Simulation summary

formula; symmetry; case; functional; remark; γ_surf [J m-2]
dipotassium sulfide (K2S); Fm-3m, no. 225; (111) face, 8.5 Å film; MACE-MPA-0 (machine-learned potential); -; 0.19
InGaS3; Cc, no. 9; (010) face, 6.7 Å film; GGA-PBEsol; -; 0.41
ordered PbS0.5Se0.5; R-3m, no. 166; (11-20) face, 4.3 Å film; GGA-PBEsol; doubtful: it includes the strain energy of another functional's geometry; 0.35
AuCu; Pmmn, no. 59; (100) face, 4.2 Å film; GGA-PBE; doubtful: it includes the strain energy of another functional's geometry; 1.14
ordered Ga0.5Al0.5Bi; P3m1, no. 156; (11-20) face, 6.7 Å film; SevenNet-l3i5 (machine-learned potential); -; 0.26
alpha-quartz GeO2; P3221; (0001) surface, 5.8 Å film; LDA; doubtful: it includes the strain energy of another functional's geometry; 1.82
TiRuO4; Cmmm, no. 65; (010) face, 10.0 Å film; PET-OMat-S (machine-learned potential); -; 0.57
w-boron nitride; -; (11-20) face, 12.7 Å film; GGA-PBE; doubtful: it includes the strain energy of another functional's geometry; 2.21